DFT results

crystal; space group; functional; result
orthorhombic Ti2TaAl; No. 63; r2SCAN; "electrons per atom (filled shells, Ti 3d) 2.9; band centre from the Fermi level (filled shells, Ti 3d) -1.35 eV; electrons per atom (filled shells, Ta 5d) 4.2; band centre from the Fermi level (filled shells, Ta 5d) -1.53 eV; electrons per atom (filled shells, Al 3p) 2.6; band centre from the Fermi level (filled shells, Al 3p) -2.43 eV"
hexagonal La2Ni3Ga; No. 194; r2SCAN; "electrons per atom (filled shells, La 5d) 2.2; band centre from the Fermi level (filled shells, La 5d) -2.26 eV; electrons per atom (filled shells, La 4f) 0.2; band centre from the Fermi level (filled shells, La 4f) -1.61 eV; electrons per atom (filled shells, Ni 3d) 8.9; band centre from the Fermi level (filled shells, Ni 3d) -1.85 eV"